Pt3Co3Ni4 (#156); PBEsol+DMFT; computed Eg: 0.00 eV
Ta2TiBi (Cmcm), on the lattice of Hf2TiBi; PBEsol; density of states N(E) averaged over approximately EF ± 0.2 eV: 0.956 states/eV per atom
La2GeBr2 (P-3m1), on the lattice of La2SiBr2; GW (G0W0@HSE06); computed Eg: 0.75 eV
zinc indium selenide (#160); r2SCAN+D3(BJ); orientationally averaged effective hole mass (harmonic average): 0.228 m_e
high-pressure clinoenstatite (magnesium metasilicate) (#15), +2% biaxial strain in the (100) plane; HSE06; R at 589 nm: 5.465 %; optical constant n at 589 nm: 1.610; extinction coefficient κ (λ = 589 nm): 0.000; optical constant n at 193 nm: 1.767; extinction coefficient κ (λ = 193 nm): 0.000; vs measured: unstrained MgSiO3 (clinoenstatite): refractive index 1.654 (at 589 nm, single value for biaxial crystal)
Cr5NiTe8 (P2/m); PBEsol; density of states N(E) averaged over approximately EF ± 0.4 eV: 0.513 states/eV per atom; spin polarization near EF: 35.50 %; largest atomic spin magnetic moment: 3.002 μ_B
GeFe2O4 (Fd-3m), -3% biaxial strain in the (111) plane; r2SCAN; net magnetization: 1.14 μ_B/atom
Ta7Co (#200), +1.5% biaxial strain in the (001) plane; EAM (force field); V/N: 18.1 Å³ per atom
zincblende Si0.5Ge0.5, -1% uniaxial strain along [001]; LDA; computed lowest direct bandgap: 1.658 eV
cubic Laves phase ZrCr2; r2SCAN; bulk modulus B: 192 GPa; vs measured: bulk modulus 162 GPa (C15)
Ti2Mo5 (#12); MACE-MPA-0 (machine-learned potential); enthalpy of formation: -0.15 eV atom⁻¹
C4H8N10O8 (#2), +0.8% biaxial strain in the (010) plane; ωB97X; computed lowest direct bandgap: 8.692 eV
C18H14O2S2 (#2), at 4 GPa; r2SCAN+D3(BJ) (remark: doubtful); orientationally averaged effective hole mass (harmonic average): 1.227 m_e
ordered Sn0.5Ge0.5Se (#31), +1% uniaxial strain along [100]; HSE06; computed lowest direct bandgap: 1.317 eV
Sm2CrMoO8 (I-4m2), +1.5% uniaxial strain along [001]; HISS; net magnetization: 1.00 μ_B/atom
niobium gallium carbide MAX phase; LDA; density of states N(E) averaged over approximately EF ± 0.2 eV: 0.440 states/eV per atom